First-principles data

hybrid DFT (HSE06) gives SrAl2Te4 [I422] a ΔH$_f$ of -0.99 eV/atom.
PET-OMat-S (machine-learned potential) predicts that NbSi$_4$GeC$_4$ [No. 8] has a G$_H$ of 79.41 GPa, a Hill Young's modulus E$_H$ of 204.3 GPa, a Poisson's ratio ν$_H$ in the Hill approximation of 0.286, a v$_L$ (polycrystal) of 7.944 km s⁻¹, a shear sound speed (polycrystalline) of 4.348 km s⁻¹ and an elastic-constant Debye temperature T$_D$ of 615.7 K.
PBE0+SOC predicts that InGa$_2$P$_2$As [No. 44] has a theoretical direct gap E$_g$,dir of 2.086 eV.
hybrid DFT (HSE06) gives calcium disulphide [No. 15] an atomic volume of 22.4 Å³/atom.
MACE-MPA-0+D3(BJ) (machine-learned potential) predicts that Cs2NaTaSe4 [I-42m] has a G$_H$ of 8.36 GPa, a Hill Young's modulus E$_H$ of 21.93 GPa, a C$_{11}$ of 41.42 GPa, a C$_{12}$ of 9.56 GPa, a C$_{13}$ of 6.48 GPa and a C$_{33}$ of 46.15 GPa.
DFT-LDA predicts that Ga$_3$BiSe$_4$Te$_2$ [No. 8] has a ΔH$_f$ of -0.33 eV/atom.
WC gives the Hf-Au-Cu-Zn compound HfAuCuZn [No. 216] a near-Fermi-level density of states (DOS, window half-width ≈ 0.2 eV) of 0.358 states/eV per atom and a Fermi velocity averaged over the Fermi surface of 5.959 10⁵ m/s.
PET-OMat-S (machine-learned potential) gives Li$_2$Be$_2$PAs [No. 99] (remark: without LO-TO splitting) a highest phonon wavenumber at q = 0 (without LO–TO splitting) of 582 cm⁻¹.
MACE-MPA-0 (machine-learned potential) gives barium cadmium tin oxide (BaCdSnO$_4$) [No. 26] a G$_H$ of 35.29 GPa, a Hill Young's modulus E$_H$ of 90.14 GPa, a max. Γ phonon freq. (computed cell) of 527.6 cm⁻¹, an alloy formation enthalpy from the Pbam parent compounds Ba$_2$SnO$_4$ and Cd$_2$SnO$_4$ of 9.888 meV atom⁻¹, a Poisson's ratio ν$_H$ in the Hill approximation of 0.277 and a v$_L$ (polycrystal) of 4.235 km s⁻¹.
hybrid DFT (HSE06) predicts that Al$_3$BP$_4$ [No. 160] has a theoretical E$_{gap}$ of 1.85 eV.
DFT (PBEsol) gives the Ca-Zn-Ag-Ga compound CaZnAgGa [No. 216] (same cell size and shape as CaMgAgGa) a near-Fermi-level density of states (DOS, window half-width ≈ 0.2 eV) of 0.444 states/eV per atom, a Fermi velocity averaged over the Fermi surface of 7.632 10⁵ m/s, a directionally averaged bare plasma frequency of 5.839 eV and a ρ × λ (directional average) of 12.06 10⁻¹⁶ Ω m².
DFT (r2SCAN) gives Cu$_2$GeSTe$_2$ [No. 44] (+1.5% [001] uniaxial strain) (remark: without LO-TO splitting) a highest phonon wavenumber at q = 0 (without LO–TO splitting) of 279 cm⁻¹.